crystal & system & theory & remark & result \\
\hline
monolayer PtSSe on monolayer HfS$_2$, S-Pt-Se from the bottom, in AbC AbC stacking & stacking sequence read from the bottom up, capital letters denote anions, lattice-matched by strain & r²SCAN+rVV10 & not checked against measurements & VB maximum position w.r.t. the vacuum above the slab (at 0.25 of the Γ→K segment) -5.666 eV; layer 1 contribution to the VBM (layers counted from the bottom) 18 %; layer 2 contribution to the VBM (layers counted from the bottom) 82 %; conduction band edge at M with respect to the vacuum level above the slab -4.537 eV; layer 1 contribution to the CBM (layers counted from the bottom) 99 %; layer 2 contribution to the CBM (layers counted from the bottom) 1 % \\
α-In$_2$Se$_3$-type In$_2$S$_3$ bilayer with AbBcA BaCcB stacking and the fourfold-coordinated cations of both layers away from the interface & +2% in-plane biaxial strain, sites labeled bottom to top, uppercase for anions and lowercase for cations & rev-vdW-DF2 & not checked against measurements & valence band edge referenced to the upper vacuum level -5.601 eV; conduction band minimum relative to the top vacuum level -4.946 eV \\